Simulation summary

Crystal & Space group & Method & Result \\
\hline
Cd$_4$Y & Imma & r2SCAN+rVV10 & ρ 7.87 g/cm^3; signed distance to the hull of all other phases (positive above) 24 meV atom⁻¹; cohesive energy 2.18 eV per atom; N(E$_F$) 0.56 per eV per atom \\
AlIn$_2$N$_3$ & Cm & DFT (r2SCAN) & ρ 6.02 g/cm^3; signed distance to the hull of all other phases (positive above) 86 meV atom⁻¹; cohesive energy 4.32 eV per atom \\
CoMnGe & Pnma & DFT (r2SCAN) & ρ 7.96 g/cm^3; signed distance to the hull of all other phases (positive above) 21 meV atom⁻¹; cohesive energy 4.17 eV per atom; N(E$_F$) 0.16 per eV per atom \\
MoIn$_3$O$_7$ & P2$_1$ & r2SCAN+U & ρ 6.87 g/cm^3; signed distance to the hull of all other phases (positive above) 81 meV atom⁻¹ \\
SnFe$_5$ & P$\bar{3}$m1 & r2SCAN+rVV10 & ρ 8.48 g/cm^3; signed distance to the hull of all other phases (positive above) 32 meV atom⁻¹; cohesive energy 4.65 eV per atom; N(E$_F$) 0.54 per eV per atom \\
BaSr8Ca4 & I4/m & DFT (PBEsol) & ρ 2.66 g/cm^3; signed distance to the hull of all other phases (positive above) 18 meV atom⁻¹; N(E$_F$) 1.06 per eV per atom \\
NdScP$_2$O$_8$ & I$\bar{4}$m2 & hybrid DFT (HSE06) & ρ 4.41 g/cm^3; signed distance to the hull of all other phases (positive above) 61 meV atom⁻¹ \\
PbRhTe & P21/c & DFT (r2SCAN) & ρ 10.16 g/cm^3; signed distance to the hull of all other phases (positive above) -47 meV atom⁻¹; cohesive energy 3.91 eV per atom; N(E$_F$) 0.15 per eV per atom \\
Fe$_5$Mn & Amm2 & DFT (r2SCAN) & ρ 7.34 g/cm^3; signed distance to the hull of all other phases (positive above) 150 meV atom⁻¹; cohesive energy 4.28 eV per atom; N(E$_F$) 0.71 per eV per atom \\
Tm2Al3 & Fdd2 & DFT (r2SCAN) & ρ 6.47 g/cm^3; signed distance to the hull of all other phases (positive above) 54 meV atom⁻¹; N(E$_F$) 0.66 per eV per atom \\
Cd$_3$Te$_2$S & P3m1 & DFT (r2SCAN) & ρ 5.45 g/cm^3; signed distance to the hull of all other phases (positive above) 46 meV atom⁻¹; cohesive energy 2.38 eV per atom \\
In$_3$Ti$_4$ & P6$_3$/m & DFT (r2SCAN) & ρ 6.61 g/cm^3; signed distance to the hull of all other phases (positive above) 82 meV atom⁻¹; cohesive energy 3.87 eV per atom; N(E$_F$) 0.45 per eV per atom \\
Sn$_3$NiY$_3$ & Imm2 & r2SCAN+rVV10 & ρ 6.44 g/cm^3; signed distance to the hull of all other phases (positive above) 98 meV atom⁻¹; cohesive energy 4.77 eV per atom; N(E$_F$) 0.73 per eV per atom \\
SbAsSe$_3$ & P2$_1$/c & r2SCAN+rVV10 & ρ 5.22 g/cm^3; signed distance to the hull of all other phases (positive above) 18 meV atom⁻¹; cohesive energy 2.97 eV per atom \\
half-Heusler FeTiSb & - & DFT (r2SCAN) & ρ 6.93 g/cm^3; signed distance to the hull of all other phases (positive above) 21 meV atom⁻¹; cohesive energy 4.31 eV per atom; N(E$_F$) 0.40 per eV per atom \\
ZrCuKS$_3$ & Cmcm & DFT (r2SCAN) & ρ 3.71 g/cm^3; signed distance to the hull of all other phases (positive above) -73 meV atom⁻¹; cohesive energy 4.71 eV per atom \\
HfCrSi & Pnma & DFT (r2SCAN) & ρ 9.05 g/cm^3; signed distance to the hull of all other phases (positive above) -28 meV atom⁻¹; cohesive energy 5.46 eV per atom; N(E$_F$) 0.53 per eV per atom \\
HgSbAs & P3m1 & optB86b-vdW & ρ 8.30 g/cm^3; signed distance to the hull of all other phases (positive above) 55 meV atom⁻¹; N(E$_F$) 0.28 per eV per atom \\
Ti$_6$CSe$_2$ & C2/m & DFT (r2SCAN) & ρ 5.69 g/cm^3; signed distance to the hull of all other phases (positive above) 13 meV atom⁻¹; cohesive energy 5.40 eV per atom; N(E$_F$) 0.65 per eV per atom \\
TlCo$_3$Zr$_3$ & Cmcm & DFT (r2SCAN) & ρ 8.93 g/cm^3; cohesive energy 4.87 eV per atom; N(E$_F$) 0.722 per eV per atom \\
In$_2$AuNa & Cmcm & optB86b-vdW & ρ 7.99 g/cm^3; signed distance to the hull of all other phases (positive above) -32 meV atom⁻¹; N(E$_F$) 0.35 per eV per atom \\
MoKCs$_2$Br$_6$ & Fm$\bar{3}$m & r2SCAN+U+rVV10 & ρ 4.04 g/cm^3; signed distance to the hull of all other phases (positive above) 15 meV atom⁻¹ \\
Co7Ge & Cmmm & DFT (r2SCAN) & ρ 9.01 g/cm^3; signed distance to the hull of all other phases (positive above) 53 meV atom⁻¹; cohesive energy 4.59 eV per atom; N(E$_F$) 0.61 per eV per atom \\
Gd4Te7 & Pban & DFT (r2SCAN) & ρ 7.46 g/cm^3; signed distance to the hull of all other phases (positive above) 37 meV atom⁻¹; cohesive energy 4.38 eV per atom; N(E$_F$) 0.27 per eV per atom \\